{"formula": "CsK2O8P2Sc", "sg": "P-3m1", "xc": "r2SCAN", "calculated minimum direct band gap [eV]": 4.858}
{"formula": "Mg3O8V2", "sg": "Cmce", "case": "biaxially strained by -0.5% in the (001) plane", "lab value": "unstrained Mg3O8V2 (Cmce): optical gap = 3.85 eV (fundamental absorption boundary, optical absorption)", "xc": "HSE06", "calculated minimum direct band gap [eV]": 5.126, "energy relative to the unstrained structure [meV per atom]": 0.392, "average in-plane normal stress (+ tensile, − compressive) [GPa]": -1.152}
{"formula": "RbSe2Y", "sg": "R3m", "xc": "TPSS", "calculated minimum direct band gap [eV]": 2.883}
{"formula": "HfK2O6Te", "sg": "Fm-3m", "case": "+1.2% [001] uniaxial strain", "xc": "r2SCAN+D3(BJ)", "calculated minimum direct band gap [eV]": 3.253}
{"formula": "Ga2GeMgN4", "sg": "Pm", "case": "at the lattice parameters of MgAl2GeN4", "xc": "HSE06", "calculated minimum direct band gap [eV]": 3.275}
{"formula": "Al5As2P3", "sg": "R3m", "case": "ε_biax = +2.4% in the (0001) plane, all other strains zero", "xc": "SCAN0", "calculated minimum direct band gap [eV]": 3.774}
{"formula": "Ru2O3", "sg": "R-3c", "xc": "HSE06", "remark": "doubtful", "calculated minimum direct band gap [eV]": 0.806}
{"formula": "AlInN4Sc2", "sg": "P2/m", "xc": "PBE0-1/3", "calculated minimum direct band gap [eV]": 4.052}